Calculated properties

- (101) surface of α-cristobalite SiO2 with a single-silanol density of 4.9 nm⁻², C atom (in C10H24N3W; bonded to 3 H and C; one of 6 alike) of the adsorbed product of the step O-H* + W(NtBu)2(NMe2)2 → O-W(NtBu)2(NMe2)* + HNMe2, coverage = 0.61/nm2: HSE06 ΔSCF on r²SCAN+rVV10 geometries (remark: its lab check passed, but had no case like this; the product may have lower forms) core-level C 1s binding energy (from the vacuum level of the adsorbate-free surface, calibrated to one measured line) 289.89 eV
- amorphous 2:1:2 indium-gallium-zinc oxide, O atom (bonded to 1 Ga and 2 Zn at 1.84 to 1.92 Å), quenched structure 4, no defects: DFT-r2SCAN (remark: such values missed their lab check; a learned potential made the glass) quadrupole coupling C_Q of ¹⁷O 5.17 MHz, field-gradient asymmetry η 0.44
- SiO2 on a 4H-SiC(11-20) substrate, C atom (bonded to 1 C at 1.31 Å and 2 Si at 1.83 to 1.84 Å; bonded to the added C; 6.4 Å into the 4H-SiC from the interface) at interstitial C (charge +1; spin moment 1 μB; 7.3 Å into the 4H-SiC from the interface) in a stack: DFT-HSE06 (remark: one small model of the interface) intrinsic-atomic-orbital (IAO) charge of C (ground state) -0.42 e
- gaseous ZrCl3(NHMe)⁺, doublet, cation of: trichloro(methylamido)zirconium: ωB97X-D3(BJ) Hirshfeld charge on the Zr atom 0.78 e, Hirshfeld charge on each Cl atom -0.08 e, Hirshfeld charge on the methylamido ligand 0.46 e, Hirshfeld spin population on the Zr atom 0.03, Hirshfeld spin population on each Cl atom 0.00, Hirshfeld spin population on the methylamido ligand 0.94